Calculated properties

With r2SCAN meta-GGA, we obtain for cubic Pd6AgYO8 (#200) a B/G of 3.83, a vl of 5.52 km s⁻¹, a vt of 2.43 km s⁻¹, an average sound speed v_avg of 2.74 km s⁻¹, a Debye temperature θD of 356 K and a minimum phonon thermal conductivity of 1.1 W/m-K.
Calculations on monoclinic Al2(HPO3)3·4H2O (#4) with r2SCAN meta-GGA yield a B/G of 1.73, a vl of 5.37 km s⁻¹, a vt of 3.07 km s⁻¹, an average sound speed v_avg of 3.41 km s⁻¹, a Debye temperature θD of 474 K and a minimum phonon thermal conductivity of 1.4 W/m-K.
Calculations on orthorhombic Os2SmB2 (#70) with r2SCAN meta-GGA (remark: metallic, and in good metals electrons carry most of the heat) yield a B/G of 3.21, a vl of 4.89 km s⁻¹, a vt of 2.29 km s⁻¹, an average sound speed v_avg of 2.58 km s⁻¹, a Debye temperature θD of 313 K and a minimum phonon thermal conductivity of 0.87 W/m-K.
Calculations on hexagonal Zn3CoNb2 (#194) with r2SCAN meta-GGA (remark: metallic, and in good metals electrons carry most of the heat) yield a B/G of 1.76, a vl of 5.80 km s⁻¹, a vt of 3.30 km s⁻¹, an average sound speed v_avg of 3.67 km s⁻¹, a Debye temperature θD of 449 K and a minimum phonon thermal conductivity of 1.2 W/m-K.
With r2SCAN meta-GGA, we obtain for tetragonal GaRh4ZrMg2 (#123) (remark: metallic, and in good metals electrons carry most of the heat) a B/G of 2.10, a vl of 5.62 km s⁻¹, a vt of 3.03 km s⁻¹, an average sound speed v_avg of 3.38 km s⁻¹, a Debye temperature θD of 409 K and a minimum phonon thermal conductivity of 1.1 W/m-K.
Calculations on příbramite (copper antimony diselenide) with r²SCAN+rVV10 yield a B/G of 1.99, a vl of 3.68 km s⁻¹, a vt of 2.02 km s⁻¹, an average sound speed v_avg of 2.25 km s⁻¹, a Debye temperature θD of 234 K and a minimum phonon thermal conductivity of 0.52 W/m-K.
Calculations on monoclinic Ca5SrSe6 (#12) with r²SCAN+rVV10 yield a B/G of 1.47, a vl of 5.02 km s⁻¹, a vt of 3.00 km s⁻¹, an average sound speed v_avg of 3.32 km s⁻¹, a Debye temperature θD of 332 K and a minimum phonon thermal conductivity of 0.69 W/m-K.
Calculations on Zr2TiPd4As4 (Pm) with r2SCAN meta-GGA (remark: metallic, and in good metals electrons carry most of the heat) yield a B/G of 2.48, a vl of 5.05 km s⁻¹, a vt of 2.59 km s⁻¹, an average sound speed v_avg of 2.90 km s⁻¹, a Debye temperature θD of 330 K and a minimum phonon thermal conductivity of 0.84 W/m-K.
Calculations on triclinic C20H24Mo2N2O8 (#2) with r²SCAN+rVV10 yield a B/G of 1.94, a vl of 3.46 km s⁻¹, a vt of 1.91 km s⁻¹, an average sound speed v_avg of 2.13 km s⁻¹, a Debye temperature θD of 299 K and a minimum phonon thermal conductivity of 0.90 W/m-K.
With r²SCAN+U, we obtain for monoclinic lutetium nickelate (#14) a B/G of 2.19, a vl of 5.97 km s⁻¹, a vt of 3.18 km s⁻¹, an average sound speed v_avg of 3.55 km s⁻¹, a Debye temperature θD of 486 K and a minimum phonon thermal conductivity of 1.5 W/m-K.
With r2SCAN meta-GGA, we obtain for monoclinic NbTi5C6 (#12) (remark: metallic, and in good metals electrons carry most of the heat) a B/G of 1.34, a vl of 10.0 km s⁻¹, a vt of 6.13 km s⁻¹, an average sound speed v_avg of 6.77 km s⁻¹, a Debye temperature θD of 926 K and a minimum phonon thermal conductivity of 2.6 W/m-K.
With r²SCAN+U, we obtain for trigonal CrInBaF6 (#156) a B/G of 2.38, a vl of 3.82 km s⁻¹, a vt of 1.98 km s⁻¹, an average sound speed v_avg of 2.22 km s⁻¹, a Debye temperature θD of 268 K and a minimum phonon thermal conductivity of 0.72 W/m-K.
Calculations on tetragonal LaCa14Sr (#123) with r2SCAN meta-GGA (remark: metallic, and in good metals electrons carry most of the heat) yield a B/G of 1.99, a vl of 3.98 km s⁻¹, a vt of 2.18 km s⁻¹, an average sound speed v_avg of 2.43 km s⁻¹, a Debye temperature θD of 205 K and a minimum phonon thermal conductivity of 0.37 W/m-K.
With r2SCAN meta-GGA, we obtain for cubic AgIrY2 (#225) (remark: metallic, and in good metals electrons carry most of the heat) a B/G of 3.07, a vl of 4.04 km s⁻¹, a vt of 1.93 km s⁻¹, an average sound speed v_avg of 2.17 km s⁻¹, a Debye temperature θD of 232 K and a minimum phonon thermal conductivity of 0.57 W/m-K.
Calculations on tetragonal AgSr5 (#123) with r2SCAN meta-GGA (remark: metallic, and in good metals electrons carry most of the heat) yield a B/G of 2.41, a vl of 2.72 km s⁻¹, a vt of 1.41 km s⁻¹, an average sound speed v_avg of 1.57 km s⁻¹, a Debye temperature θD of 130 K and a minimum phonon thermal conductivity of 0.24 W/m-K.
With r²SCAN+rVV10, we obtain for hexagonal KPb2C2O6F (#194) a B/G of 2.51, a vl of 3.92 km s⁻¹, a vt of 2.00 km s⁻¹, an average sound speed v_avg of 2.24 km s⁻¹, a Debye temperature θD of 278 K and a minimum phonon thermal conductivity of 0.77 W/m-K.